{"formula": "Si11 Sn3", "sg": "I-4m2, No. 119", "case": "neutral Si-on-Sn antisite defect (site 1 of 2), tin-rich, 28 atoms/cell", "xc": "HSE06", "remark": "doubtful: it includes the strain energy of another functional's geometry", "formation energy E_f [eV]": -0.49}
{"formula": "In3Ga4P4As3", "sg": "R3m", "case": "neutral In vacancy (next to 3 As and 1 P), 42-atom cell, from the pure elements", "xc": "LDA", "remark": "doubtful: it includes the strain energy of another functional's geometry", "formation energy E_f [eV]": 2.86}
{"formula": "Al6 As3 In2 P5", "sg": "P3m1, No. 156", "case": "neutral missing P atom (site 3 of 5), 48 atoms per supercell", "xc": "r²SCAN+rVV10", "maximum local spin moment [μ_B]": 0.088}
{"formula": "molybdenum hemicarbide (Mo2C)", "sg": "P-31m, No. 162", "xc": "r2SCAN", "DOS near EF (about ±0.4 eV) [states/eV per atom]": 0.634}
{"formula": "Al1 Co1 Ir2", "sg": "P3m1, No. 156", "case": "(11-20) surface, 8.1 Å thick film", "xc": "PBEsol", "work function φ [eV]": 4.67}
{"formula": "Al1 C1 Sc2 Zr1", "sg": "P4/mmm, No. 123", "case": "B substitutional on C, on 1 of 6 sublattice sites", "xc": "MS1", "remark": "doubtful: it includes the strain energy of another functional's geometry", "ΔE_sub [eV]": 1.23}
{"formula": "Al3 B2 In1 P6", "sg": "P1, No. 1", "xc": "PBEsol", "calculated maximum gap around the Fermi energy [eV]": 0.527, "calculated occupied-unoccupied gap [eV]": 0.527}
{"formula": "Heusler ZrCo2Al", "case": "(110) surface, 6.4 Å thick film", "xc": "HSE12s", "calculated E_gap [eV]": 0.00}